First-principles data

Formula, Space group, Theory, Net magnetic moment [μB/atom]
GaLi4, #87, PBE, 0.0